{"formula": "GeS", "case": "sheet", "xc": "HSE06", "ionization potential (IP) [eV]": 5.54}
{"formula": "molybdenum ditelluride", "case": "2D sheet", "xc": "PBE0@PBE", "ionization potential (IP) [eV]": 5.31}
{"formula": "ZrPtS4", "case": "sheet", "xc": "PBEsol", "ionization potential (IP) [eV]": 5.92}
{"formula": "GaCl3", "case": "sheet, on the lattice of ScCl3", "xc": "revPBE", "ionization potential (IP) [eV]": 8.06}
{"formula": "WMoS2Se2", "case": "sheet, +2.25% biaxial strain in its plane", "xc": "PBE", "ionization potential (IP) [eV]": 5.32}
{"formula": "Bi2Te2Se", "case": "sheet", "xc": "r2SCAN", "ionization potential (IP) [eV]": 5.70}
{"formula": "ordered As2S1.5Se1.5", "case": "2D sheet", "xc": "PBE", "remark": "doubtful", "ionization potential (IP) [eV]": 5.45}
{"formula": "InBiSb4Te9", "case": "2D sheet, +1.6% biaxial strain in its plane", "xc": "PBEsol", "remark": "doubtful", "ionization potential (IP) [eV]": 5.10}
{"formula": "Hf2TiS5Se", "case": "sheet, on the lattice of Hf2ZrS5Se", "xc": "SCAN", "ionization potential (IP) [eV]": 6.42}
{"formula": "WSe2", "case": "sheet, +1% biaxial strain in its plane", "xc": "PBE", "ionization potential (IP) [eV]": 5.14}
{"formula": "indium monosulfide", "case": "2D sheet, +1.5% biaxial strain in its plane", "xc": "MS2", "ionization potential (IP) [eV]": 6.49}
{"formula": "copper tungsten sulfide", "case": "2D sheet, +1% uniaxial strain in its plane, at right angles to a shortest lattice vector", "xc": "PBEsol", "ionization potential (IP) [eV]": 5.70}
{"formula": "antimony trisulfide", "case": "2D sheet", "xc": "HSEsol", "ionization potential (IP) [eV]": 5.78}
{"formula": "ReWNbS6", "case": "2D sheet", "xc": "r2SCAN", "ionization potential (IP) [eV]": 5.90}
{"formula": "Sn2NBr", "case": "2D sheet, +1.6% uniaxial strain in its plane, at right angles to a shortest lattice vector", "xc": "WC", "ionization potential (IP) [eV]": 5.59}
{"formula": "TiS2", "case": "sheet", "xc": "rSCAN", "ionization potential (IP) [eV]": 6.15}